First-principles data

Q: What does HSE06 hybrid DFT give for a vacancy on the magnesium sublattice next to a sodium substitutional on magnesium (V<sub>Mg</sub>–Na<sub>Mg</sub>) in periclase (MgO) (charge -1, spin 1, about C2v symmetry, nucleus: Mg with 6 O at 2.02 to 2.16 Å, 2.02 Å from the atom with the most spin, mean of 2 alike) (remark: the isotropic part lacks core polarization)?
A: The principal value of A(²⁵Mg) with the lowest magnitude is 1.18 MHz, the ²⁵Mg HFC principal component A<sub>ii</sub> (middle in magnitude) is 1.65 MHz and the largest-magnitude ²⁵Mg A-tensor eigenvalue is 1.67 MHz.